Formula & Symmetry & Case & Theory & Remark & Result \\
\hline
amorphous HfO$_{2}$ with 6.7 OH per 100 Å² of surface & - & reaction O-[C3H9Si]* + HfI4 → O-HfI3* + [C3H9Si]I at a full inhibitor layer of (dimethylamino)trimethylsilane (bound by SiMe3(NMe2) + H* → SiC3H9* + C2H7N; 2.5 per nm²), less one molecule per cell,, 1.19 nm² surface unit cell & r2SCAN+rVV10 & one patch of a glass that a learned potential made & Bader charge of the reacting O atom at the transition state -1.30 e; Bader charge of the reacting Si atom at the transition state 2.71 e; Bader charge of the reacting Hf atom at the transition state 2.32 e; Bader charge of the reacting I atom at the transition state -0.51 e \\
amorphous-phase Ga$_{2}$O$_{3}$ & - & 13 O atoms (those within 4 Å of the defect) at an O vacancy holding one H (charge +1; as H on metal; the missing O was bonded to 4 Ga; nearest metals Ga at 1.8 Å, Ga at 2.1 Å, Ga at 2.2 Å, Ga at 2.3 Å and Ga at 3.4 Å) & r2SCAN meta-GGA & not checked against measurements; a learned potential made the glass; without the cell's charged background, about 0.2 eV higher per unit of positive charge & mean initial-state O 1s binding-energy shift (relative to the same atoms without the defect) 0.23 eV \\
InN & P63mc & Ti on In's site at the I1 stacking fault on (0001), charge +1 & HSE06 on r2SCAN geometries & not checked against measurements & segregation energy (on the site nearest the fault plane, negative if bound, from the side of the polar fault on which the guest's energy is lower) 0.048 eV; segregation energy (on the lowest site near the fault, negative if bound, from the side of the polar fault on which the guest's energy is lower) 0.001 eV \\
β-trisilicon tetranitride & - & C-P pair ($\mathrm{C_{N}}$–$\mathrm{P_{Si}}$), charge +1, spin 1/2, on the N site with 3 Si at a mean 1.73 Å, about Cs symmetry, nucleus: P with 3 N at 1.66 Å and 1 C at 1.74 Å, part of the defect, 1.74 Å from the atom with the most spin & r2SCAN on HSE06 geometries & the isotropic part lacks core polarization & isotropic ³¹P hyperfine coupling a -82.3 MHz; axial ³¹P hyperfine coupling b (A∥ = a + 2b) 4.94 MHz \\
a-InGaZnO$_{4}$ cooled at a rate of 270 × 10¹² K/s & - & Ga atom (bonded to 4 O at 1.79 to 1.89 Å) (the lower in coupling of 2 such), pristine, quenched model 2 & r2SCAN with semicore states & such values missed their lab check; a learned potential made the glass & quadrupole coupling C_Q of ⁷¹Ga 17.6 MHz \\
amorphous gallium zinc oxide with an atomic Ga:Zn ratio of 1:5 & - & Ga atom (with a share of the trapped electrons; neighbours O at 1.82, 1.89 and 2.00 Å; nearest metal Zn at 2.39 Å; 3.39 Å from the defect) at interstitial H (charge -1; as a hydroxyl; nearest metals Ga at 2.4 Å, Zn at 2.5 Å, Zn at 2.5 Å, Zn at 2.6 Å and Zn at 3.0 Å) & LAK ΔSCF on r2SCAN geometries & not checked against measurements; a learned potential made the glass; it may ionize in a larger cell; metals trap two of the electrons, and in HSE06 such forms are almost never as stable as charge +1; includes a lasting rearrangement of the glass; without the cell's charged background, about 0.2 eV higher per unit of positive charge & core-level Ga 2p binding-energy shift (relative to its element's mean in the defect-free film) -0.62 eV \\
H at the coincidence interface of Ru(0001) with two sheets of graphene & - & one solute atom per 0.82 nm², matched at 13:16 surface cells, rotated by 13.9°, graphene strained by -1% and -1% & RPBE+D4 & the same calculation in r2SCAN missed its lab check; an idealized interface, with no sites tried inside the graphene & Rice-Wang change in the work of separation per solute atom (negative if embrittling) (solute on the graphene fracture surface) 1.92 eV \\
amorphous indium zinc oxide with an atomic In:Zn ratio of 1:5 & - & Zn atom (bonded to 5 O; 3.23 Å from the defect) at interstitial H (charge +1; as a hydroxyl; nearest metals Zn at 2.4 Å, Zn at 2.4 Å, Zn at 2.4 Å, Zn at 2.5 Å and Zn at 2.5 Å) & r2SCAN meta-GGA & not checked against measurements; a learned potential made the glass; without the cell's charged background, about 0.2 eV higher per unit of positive charge; with the core hole its sign may differ & initial-state Zn 1s binding-energy shift (relative to its element's mean in the defect-free film) -0.43 eV; initial-state Zn 1s binding-energy shift (relative to the same atom without the defect) -0.14 eV \\
COOH* → CO$_{2}$* + H* on the Al-terminated RuAl(100) surface & - & - & r2SCAN+rVV10//rev-vdW-DF2 & not checked against measurements & reaction energy (each species adsorbed separately) -0.68 eV \\
isolated neutral Y–Ta atom pair & - & most stable electronic state found & scalar-relativistic r2SCAN & - & energy of the next electron configuration found above the lowest (0.35 Å apart) 0.86 eV; energy of the next electron configuration found above the lowest (0.9 Å apart) 0.23 eV; energy of the next electron configuration found above the lowest (1 Å apart) 0.94 eV; energy of the next electron configuration found above the lowest (1.1 Å apart) 0.97 eV; energy of the next electron configuration found above the lowest (1.2 Å apart) 0.57 eV; energy of the next electron configuration found above the lowest (1.4 Å apart) 0.30 eV \\
H on S's site in free-standing monolayer 2H-WS2 & - & - & r2SCAN+rVV10 & - & most stable charge with Fermi level in mid gap 0.00 e \\
reaction of HCl with Hf(OH)$_{3}$–OHf(OH)$_{3}$ (model compound for HfO$_{2}$) that cleaves the Hf–O linkage in aqueous solution & - & 3 more waters included explicitly, 1 mol dm⁻³ etchant with its components already associated, metal first takes up the new ligand & LC-ωPBE-D3(BJ)/SMD//B3LYP-D4 & this method missed its lab check; the change with temperature is unreliable; the metal has fewer neighbors than in many solids, so may react far more easily than its film; the metal may hold too few waters; ωB97M-V's barriers on metals are below measured ones; forms with a further bridge, which can be much lower, were left out & log10 of the Eyring rate per bond in s⁻¹ (80 °C, 1 mol/L of preassociated etchant) 4.3 \\
wurtzite ZnO with Li on 16.7% of the cation sites and B on 16.7% of the cation sites & - & stress-free, one quasi-random Zn32Li8B8O48 cell, uniform polarization reversal through the layered hexagonal structure & DFT (PBEsol) & the same calculation in r2SCAN+rVV10 missed its lab check; real films switch at far lower fields & intrinsic coercive field from the path's steepest slope (forward) 20.8 MV/cm; intrinsic coercive field from the path's steepest slope (backward) 28.5 MV/cm \\
amorphous indium zinc oxide with an atomic In:Zn ratio of 1:3 & - & O atom (bonded to 4 Zn at 1.89 to 2.08 Å), pristine, quenched model 2 & r2SCAN meta-GGA & such values missed their lab check; a learned potential made the glass & quadrupole coupling C_Q of ¹⁷O -1.87 MHz; field-gradient asymmetry η 0.70 \\
freestanding (011)-oriented monoclinic Hf$_{0.5}$Zr$_{0.5}$O$_{2}$ (P21/c) thin film with a thickness of 8 cation layers & - & clean slab, biaxial strain ε = +1.5%, Hf planes alternating with Zr planes & r2SCAN+rVV10 & not checked against measurements & effective coordination number in cation layer 1 (counted from the face with the higher vacuum level) 5.1; effective coordination number in cation layer 2 (counted from the face with the higher vacuum level) 6.4; effective coordination number in cation layer 3 (counted from the face with the higher vacuum level) 6.7; effective coordination number in cation layer 4 (counted from the face with the higher vacuum level) 6.7; effective coordination number in cation layer 5 (counted from the face with the higher vacuum level) 6.7; effective coordination number in cation layer 6 (counted from the face with the higher vacuum level) 6.7 \\
Al–O bond scission of AlO* to Al* + O* over W(110) & - & - & rev-vdW-DF2 & - & Al-O distance in the transition state (breaking bond) 2.51 Å; magnitude of the transition state's imaginary frequency (rigid slab) 46 cm-1; net Bader charge on the adsorbate in the transition state -0.50 e; zero-point correction to the forward barrier -0.01 eV \\